Formula	System	Functional	Remark	Axial hyperfine parameter b for platinum-195 (defined by A∥ = a + 2b) [MHz]
magnesium monoxide (MgO)	substitutional Pt impurity at the Mg site, charge 0, spin 1, about Oh symmetry, nucleus: Pt with 6 O at 2.23 Å, part of the defect and with the most spin	r2SCAN on HSE06 geometries	transition-metal guests' couplings missed their lab check; the orbital term is left out, and may be large; in a test radical the isotropic part was over 25% off the all-electron value	0.00